Computed values

crystal & symmetry & case & functional & remark & result \\
\hline
isolated TiO$_{2}$(001) slab of 3 cation planes built from the α-PbO$_{2}$-like Pbcn phase & - & Miller indices referred to a 4.5 × 5.5 × 4.9 Å cell, clean surface & r²SCAN+rVV10 & not checked against measurements & cation Bader charge averaged over cation layer 1 on both sides (layer 1 = outermost) 2.29 e; cation Bader charge averaged over cation layer 2 on both sides (layer 1 = outermost) 2.35 e \\
amorphous Al$_{2}$O$_{3}$ with 7.2 OH/nm² & - & reaction AlMe3 → AlMe2* + Me* (AlMe3 = trimethylaluminium) at a full inhibitor layer of bis(dimethylamino)dimethylsilane (bound by SiMe2(NMe2)2 + H* → SiC4H12N* + C2H7N; 1.8 per nm²), 1.11 nm² surface unit cell & HSE06-D3(BJ)//r²SCAN+rVV10 & not checked against measurements; one patch of a glass that a learned potential made; the slab has a lower form & final-state energy with products adsorbed, relative to reactants at infinite separation -0.74 eV \\
the reaction CH3CH2CHC* → CH3CHCHC* + H* on Al/Rh-terminated RhAl(110) & - & - & RPBE//rev-vdW-DF2 & - & transition-state energy relative to the adsorbed reactant 1.01 eV \\
a single Rh adatom on bare TiC(100) & - & unreacted with the surface & GGA-PBEsol & the same calculation in r2SCAN+rVV10 missed its lab check & energy required to remove the adatom from the surface to vacuum as a free atom 5.07 eV \\
second transition state in the aqueous cleavage of the Si-O bond of Si(OSiH3)F2-OSiH3 (a cluster model of SiO2) by two HF & - & 3 further explicit waters, etchant at 1 mol/L, its parts already together, associative path; at this point: 2 H transfers & ωB97M-V/SMD//B3LYP-D4 & - & Wiberg bond index of the Si–O bond to the leaving group 0.45; IAO charge on the central Si atom 2.02 e; net atomic charge of the leaving O from IAO population analysis -0.90 e \\
the reaction SiClI3* → SiI3* + Cl* on Si-terminated TaSi2(10-12) & - & - & harmonic transition-state theory on r²SCAN+rVV10//rev-vdW-DF2 & the same calculation in rev-vdW-DF2 missed its lab check on barriers; the path may rise further; only an estimate, as no saddle converged; further bonds break past the saddle & log₁₀ of the forward rate constant k$_{f}$ (s⁻¹) at 200 °C 9.5; log₁₀ of the forward rate constant k$_{f}$ (s⁻¹) at 300 °C 10.0; log₁₀ of the forward rate constant k$_{f}$ (s⁻¹) at 400 °C 10.4; log10 of the site-normalized backward rate constant in s⁻¹ at unit coverages, 300 °C -2.5; log10 of the reactive sticking coefficient at 300 °C -1.6 \\
amorphous Ta$_{2}$O$_{5}$ with 4.7 OH/nm² & - & reaction O-H* + HfCl4 → O-HfCl3* + HCl at a full inhibitor layer of acetylacetone (enol) (bound by Hacac + OH* → C5H7O2* + H2O; 3.1 per nm²), less one molecule per cell,, 1.27 nm² surface unit cell & r²SCAN+rVV10 & not checked against measurements; one patch of a glass that a learned potential made; the slab has a lower form & final-state energy with products adsorbed, relative to reactants at infinite separation -1.80 eV; reaction energy from the separated reactants to the separated products -1.46 eV \\
a-GaZnO (Ga:Zn = 1:1) & - & O atom (bonded to 1 Ga and 2 Zn; 3.38 Å from the defect) at an O vacancy holding one H (charge -1; as H on metal; the missing O was bonded to 2 Ga and 1 Zn; nearest metals Ga at 1.9 Å, Zn at 1.9 Å, Ga at 2.4 Å, Zn at 3.2 Å and Ga at 3.3 Å) & LAK on r²SCAN geometries & such values missed their lab check; a learned potential made the glass; metals trap two of the electrons, and in HSE06 such forms are almost never as stable as charge +1 & ¹⁷O QCC (C_Q) 5.33 MHz \\
polar orthorhombic (Pca21) ZrO$_{2}$ with 12.5% Ce on the cation sites, the dopants clustered on neighbouring sites & - & tetragonal-phase-mediated homogeneous ferroelectric switching, Zr$_{28}$Ce$_{4}$O$_{64}$ supercell, zero external stress & r²SCAN+rVV10 & not checked against measurements & ferroelectric switching barrier 21.6 meV per formula unit; energy of the polarization-reversed state with respect to the starting state, for a fixed dopant arrangement 0.0 meV per formula unit; ferroelectric polarization P$_{s}$ along c, half of the total reversal 2P_s 47.0 μC/cm² \\
Si0.5Ge0.5(100)-(2×1), with one H on each dimer atom & - & etch step (*Ge)(*GeH)(*Si)Si(OH) + H2O(g) + H2O(g) → (*Ge)(*GeH)Si(OH)2 + *SiH + H2O(g) (H2O breaking the Si-Si back bond, with a second H2O as the proton's relay), at the Si that starts bonded to O at 1.66, Si at 2.36, Ge at 2.41 and Ge at 2.47 Å, whose 2.36 Å bond breaks, 1.22 nm² cell & transition-state theory on rev-vdW-DF2//r²SCAN+rVV10 & r2SCAN+rVV10 missed its lab check on barriers; one random arrangement of the alloy & log10 of the rate constant in s⁻¹ for reaction from the adsorbed state at 25 °C -11.8; log10 of the rate constant in s⁻¹ for reaction from the adsorbed state at 250 °C -2.2; log10 of the rate constant in s⁻¹ for reaction from the adsorbed state at 600 °C 2.9 \\
[In(C$_{7}$H$_{5}$O$_{2}$)(H$_{2}$O)$_{5}$]²⁺ in aqueous solution & - & octahedral, singlet, ligand bound by 1 carboxyl O; ligand, in any protonation state: benzoate & ωB97M-V/SMD//B3LYP-D4 with no outer waters & - & HOMO energy -9.600 eV; LUMO energy level (E$_{LUMO}$, potentially a diffuse state) -0.053 eV; continuum-model energy of solvation -966.8 kJ mol⁻¹; dipole moment about the center of mass 24.36 D \\
single Mo atom adsorbed at an A-type, square-microfaceted step of Ir(111) & - & - & transition-state theory on PBEsol with r²SCAN+rVV10's prefactor & the same calculation in r2SCAN+rVV10 missed its lab check on barriers & per-path rate constant for interlayer hopping down the step at 25 °C 3.7e-06 s⁻¹; per-path rate constant for interlayer hopping down the step at 100 °C 0.016 s⁻¹; per-path rate constant for interlayer hopping down the step at 250 °C 230 s⁻¹; per-path rate constant for interlayer hopping down the step at 400 °C 45000 s⁻¹ \\
amorphous InGaZnO4 & - & O atom (neighbours Ga at 1.89 Å (which has 4 O), Zn at 2.00 Å (4 O), Zn at 2.12 Å (4 O), Zn at 2.13 Å (4 O); 2.41 Å from the defect) at an O vacancy (charge 0; the missing O was bonded to 1 In and 3 Zn; nearest metals In at 1.5 Å, Zn at 2.0 Å, Zn at 2.1 Å, Zn at 2.2 Å and Ga at 3.9 Å), 1 eV broadening, energy scale calibrated to ZnO's measured peak & r²SCAN with a full core hole & not checked against measurements; a learned potential made the glass & O K-edge absorption intensity at the top of peak 1 of 2 (as a cross section) 1.46 Mb; O K-edge XAS intensity at the top of peak 2 of 2 (as a cross section) 0.46 Mb \\
4H-SiC & P63mc & interstitial Ag, net spin 0 μB at charge +1 and 1 μB at charge 0 & DD-r²SCAN + one-dimensional multiphonon theory with HSE06 coupling & one charge is never the lowest (negative U); one vibration describes it poorly; from an extrapolated curve; other routes probably dominate; such values missed their lab check badly, and real capture can be far faster & σ$_{n}$ (direct multiphonon, 300 K, q = +1) 2.2e-15 cm² \\
fragmentation of a free AsI molecule into the As⁻ anion and atomic iodine upon electron capture & - & - & B2GP-PLYP-D3(BJ)//ωB97X-D3(BJ) & not checked against measurements & thermodynamic threshold (T = 0 K) 1.36 eV \\
gas-phase ion-pair dissociation e⁻ + ScBr$_{2}$(NH$_{2}$) → ScBr(NH$_{2}$)⁺ + Br⁻ + e⁻ & - & - & B2GP-PLYP-D3(BJ)//ωB97X-D3(BJ) & not checked against measurements & thermodynamic threshold (T = 0 K) 7.90 eV \\
polar orthorhombic (Pca21) ZrO$_{2}$ with Ti on 6.25% of the cation sites & - & (001) layer under equibiaxial strain of +2%, one Zr$_{30}$Ti$_{2}$O$_{64}$ special quasi-random cell, domain-wall-free switching through Pbcm with oxygen displaced across the cation layers & r²SCAN+rVV10 & - & volume per cation site at the transition state 33.47 Å3; theoretical bandgap energy (at the transition state) 3.18 eV \\
perovskite-type BaTiO$_{3}$ & - & (001) film, biaxial ε$_{∥}$ = +3%, SG Amm2, pc axes a ≤ b & PBEsol on r²SCAN+rVV10 geometries & this method missed its lab check & ε$_{∞}$ along a 5.35; relative permittivity at optical frequencies for E ∥ b 5.35; high-frequency relative permittivity parallel to the c axis 5.99 \\
reaction Mo(PhEt)2(g) + 22 CH3CH2OH(g) → Mo(s) + 22 CH3CHO(g) + 16 CH4(g) & - & PhEt: ethylbenzene & optB88-vdW//rev-vdW-DF2 & this method missed its lab check, putting depositions too far uphill & electronic reaction energy ΔE$_{r}$ 2.22 eV; ΔG$_{rxn}$ (200 °C, each gas at 1 bar) -11.67 eV; ΔG$_{rxn}$ (300 °C, each gas at 1 bar) -14.01 eV; ΔG$_{rxn}$ (400 °C, each gas at 1 bar) -16.34 eV \\
ceria (CeO2) & Fm-3m & interstitial C & HSE06 & a lower state may be missing; this method missed its lab check on levels & emission FWHM at 300 K for hole capture in charge state +3 0.65 eV \\
SiO$_{2}$ on (001) silicon (model 2) & - & Si atom (bonded to 3 O at 1.62 Å and 1 Si at 2.44 Å; 1.1 Å from the defect's centre; 2.3 Å into the amorphous SiO2 from the interface) at an O vacancy (charge 0; 1.4 Å into the amorphous SiO2 from the interface) in a stack & HSE06 ΔSCF & atoms' shifts narrowly missed their lab check; one small model of the interface; the frozen core made Si's shifts 12% too large in test molecules; includes this model's interface dipole & Si 2p core-level binding-energy shift ΔE$_{B}$ from the average peak position inside the pristine silicon 2.96 eV \\
cubic tungsten (W) & Pm$\bar{3}$n & point defect O$_{\mathrm{i}}$, O at its preferred site, with 5 W in its coordination shell & r²SCAN & - & shortest oxygen-tungsten distance 2.01 angstrom; d(O–nearest ideal W site) 1.79 angstrom \\
clean TiN(100) surface & - & reaction MoCl5 → MoCl4* + Cl* at a full inhibitor layer of hexanethiol (bound by HexSH → C6H13S* + ½ H2; 5.6 per nm²), less one molecule per cell,, in-plane cell area 1.78 nm², pressure of the gas 10 Pa & transition-state theory on r²SCAN+rVV10 & not checked against measurements; from a constrained structure, not a true saddle; other bonds change too; the adsorbed precursor is ionized, so this holds only at about one per cell; the inhibitors move aside, over an unknown barrier; the top may be a constrained point on the way into the layer; with estimated vibrations & log10 of the net rate per site in s⁻¹ at 250 °C, for this reaction in the absence of competing ones 4.1; log10 of the net rate per site in s⁻¹ at 400 °C, for this reaction in the absence of competing ones 4.0; log10 of the net rate per site in s⁻¹ at 550 °C, for this reaction in the absence of competing ones 3.4 \\
SiO2 on Ge(001) & - & Ge atom (bonded to 4 Ge at 2.44 to 2.47 Å; 8.0 Å into the Ge from the interface) in a stack & r²SCAN ΔSCF on HSE06 geometries & atoms' shifts narrowly missed their lab check; one small model of the interface & Ge 2p binding energy shift relative to the average inside the Ge layer 0.00 eV \\